First-principles data

* Rb3K11(Se3)(PO4)4 in P1, temperature: 300, doping: 20: r2SCAN complexity factor (p-type, 10²⁰ carriers/cm³, 300 K) 0.7, maximum p-type power factor at room temperature (τ = 10 fs) 5.3 μW/(cm K²), best-axis power factor S²σ at optimal hole doping at room temperature for a relaxation time of 10 fs 15.8 μW/(cm K²), p-type power factor anisotropy at room temperature (best-axis peak over worst-axis value at the same doping) 1000